DFT results

compound & space group & system & theory & remark & result & measured \\
\hline
SrGeN$_{2}$ & P2$_{1}$/c, no. 14 & - & PBEsol & - & atomic volume 15 A^3/atom & - \\
sodium gallium iodide Na$_{3}$GaI$_{4}$ & I4/mmm, no. 139 & - & r2SCAN & - & electron band mass 0.30 m0 & - \\
Ba5Ta4O15 & P-3m1 & Re substituting for Ta (3-fold site), 1 in 4 & r2SCAN & doubtful & substitution energy E$_{sub}$ 5.7 eV & - \\
Ag3Cu & - & (0001) film, about 9 Å thick & r2SCAN & - & electron work function 4.5 eV & - \\
LaIr$_{2}$B$_{2}$N & I4/mmm, no. 139 & - & r2SCAN & - & cell parameter a 3.894 Å; c lattice constant 10.13 Å & - \\
Ti-Co-Bi compound Ti$_{4}$CoBi$_{2}$ & I4/mcm, no. 140 & (101) facet, film 6.5 angstroms in thickness & PBEsol & - & electron work function 3.7 eV & - \\
BeZnCuGaSe$_{4}$ & I$\bar{4}$, no. 82 & - & PBEsol & - & calculated density 5.287 g/cm3; average distance from each atom to its closest neighbor 2.308 Å; cell parameter a 5.499 Å; c lattice constant 10.88 Å; average distance from Be to its 4 nearest neighbors 2.242 Å; average distance from Zn to its 4 nearest neighbors 2.446 Å & - \\
In$_{2}$GaBAs$_{4}$ & Pmm2, no. 25 & N replacing As (next to 2 B), 1 of 16 replaced & r²SCAN+D4 & - & substitution energy E$_{sub}$ 0.1 eV & - \\
iron bismuth hafnium oxide FeBi$_{2}$HfO$_{6}$ & P2$_{1}$/c, no. 14 & (010) facet, film 6.0 angstroms in thickness & AM05 & - & valence band maximum below the vacuum level 3.6 eV & - \\
K$_{2}$HgGeSe$_{4}$ & I$\bar{4}$2m, no. 121 & (100) facet, film 7.9 angstroms in thickness & BLYP & - & valence band maximum below the vacuum level 5.1 eV & - \\
HfAt$_{4}$ & P$\bar{1}$, no. 2 & Zr replacing Hf, 1 of 6 replaced & HISS & - & calculated largest energy gap near the Fermi level 2.538 eV; calculated E$_{gap}$ (HOMO-LUMO) 2.538 eV & - \\
Zr4NbAu3 & P4/mmm & Pd substituting for Au (8-fold site), 1 in 12 & PET-MAD-S 1.6 (machine-learned potential) & - & substitution energy E$_{sub}$ -0.2 eV & - \\
YSnSe$_{2}$O & Cmme, no. 67 & - & r²SCAN+D3(BJ) & - & DOS near E$_{F}$ (about ±0.4 eV) 0.170 states/eV per atom & - \\
Rh-Al compound RhAl$_{3}$ & P4$_{2}$/mnm, no. 136 & neutral Rh-site vacancy, supercell of 32 atoms & r2SCAN & - & mean outward relaxation of the nearest neighbours around the defect -0.129 Å; maximum host-atom displacement 0.225 Å & - \\
Ca-Zn-Sn compound Ca$_{6}$Zn$_{5}$Sn & Immm, no. 71 & - & HSE06 & - & DOS near E$_{F}$ (about ±0.4 eV) 0.463 states/eV per atom & - \\
Ca-Mg-Tl-Al compound Ca$_{2}$MgTl$_{4}$Al$_{2}$ & C2/m, no. 12 & - & PBEsol & - & formation enthalpy -0.2 eV atom⁻¹ & - \\
Ti-V compound TiV$_{2}$ & Fd$\bar{3}$m, no. 227 & - & r2SCAN & - & DOS near E$_{F}$ (about ±0.4 eV) 2.230 states/eV per atom & - \\
Pd$_{2}$Ni$_{2}$GeSi & P4mm, no. 99 & neutral Pd-site vacancy (next to 4 Ge, 4 Ni, 4 Pd and 1 Si), relative to the pure elements, supercell of 24 atoms & HSE06 & doubtful: it includes the strain energy of another functional's geometry & defect formation energy 2.2 eV & - \\
HfTi$_{2}$Fe$_{3}$Rh$_{3}$Ga$_{3}$ & Imm2, no. 44 & - & HSE06 & - & formation enthalpy -0.6 eV atom⁻¹ & - \\
Mg$_{6}$Cd$_{2}$Zn$_{4}$Te$_{9}$S$_{3}$ & Pm, no. 6 & - & HSE06 & - & calculated band-gap energy 1.3 eV & - \\
Ti2In2N & R-3m & (10-11) surface, 5.4 Å film & r²SCAN+rVV10 & - & electron work function 3.6 eV & - \\
CaMg2Co9 & C2/m & Ag substituting for Mg, 1 in 6 & r2SCAN & - & DOS near E$_{F}$ (about ±0.4 eV) 0.776 states/eV per atom; spin polarization ratio near the Fermi energy -64.72 %; total spin moment m$_{s}$ of the cell 45.15 μB; max. atomic spin moment m$_{s}$ 1.921 μB & - \\
Sr$_{3}$Sc$_{2}$O$_{5}$Te & P4/mmm, no. 123 & - & PBEsol & - & shear modulus (VRH average) 47.76 GPa; VRH Young's modulus 121.4 GPa; elastic stiffness c11 174.1 GPa; elastic stiffness c12 98.23 GPa & - \\
corundum-type Ga$_{2}$O$_{3}$ & - & Pt replacing Ga, 1 of 16 replaced & LDA & - & calculated largest energy gap near the Fermi level 1.944 eV; calculated E$_{gap}$ (HOMO-LUMO) 0.000 eV & undoped Ga2O3 (α, corundum, R-3c): band gap 5.1 eV \\